Computed values

Within PBEsol on HSE06 geometries, the Ta–Al complex (Ta(Zr)–Al(Zr)) in monoclinic ZrO₂ (P2₁/c, no. 14) (charge +1, spin 1/2, about C1 symmetry, nucleus: Zr with 7 O at 2.04 to 2.36 Å, 2.36 Å from the atom with the most spin) (remark: a lower, rearranged state exists) is found to have a ⁹¹Zr quadrupole coupling constant CQ of -31.8 MHz and a net spin within the atom's Voronoi cell of -0.010 electrons. Zr on Al's site next to interstitial H in α-Al2O3 (R-3c) (charge -2, spin 1, about C3 symmetry, nucleus: Zr with 1 H at 1.78 Å and 6 O at 2.15 to 2.26 Å, part of the defect and with the most spin) was studied in DD-PBE0 on HSE06 geometries (remark: not checked against measurements), where its ⁹¹Zr quadrupole coupling constant CQ equals 6.72 MHz.